DFT results

We ran r2SCAN+rVV10 on r2SCAN geometries on the recoil ejection of O from the surface of restructured clean monoclinic HfO₂(001) slab (O sitting 1.59 Å below the top atom, 3-fold coordinated to substrate Hf, kicked straight out along the normal, lateral cell area 1.06 nm², 0 K) (remark: not checked against measurements) and found that its frozen-atom removal energy (to take neutral O far away with every atom frozen) is 9.96 eV.
We ran r2SCAN+rVV10 on r2SCAN geometries on the recoil ejection of Al from the surface of rearranged form of amorphous Al2O3 with F (kick along the outward normal to the Al atom, which has 3 Al-O and 1 Al-F bonds to the surface and lies 2.74 Å below the highest atom, 1.11 nm² cell at 0 K) (remark: not checked against measurements; a learned potential made the glass) and found that its frozen-atom removal energy (to take neutral Al far away with every atom frozen) is 17.29 eV.
When the recoil ejection of SiBr3 from the surface of initially bare Si(100), with buckled dimers (p(2×2)), then modified (added Br: 10.2 per nm²) (kick along the outward normal to the group SiBr3 as a whole, which has 1 Si-Si bond to the surface and whose Si lies 1.15 Å below the highest atom, 1.18 nm² cell at 0 K) is calculated with r2SCAN+rVV10 on r2SCAN geometries (remark: the same calculation in r2SCAN missed its lab check on differences between elements' cohesive energies), the frozen-atom removal energy (to take neutral SiBr3 far away with every atom frozen) is 2.74 eV.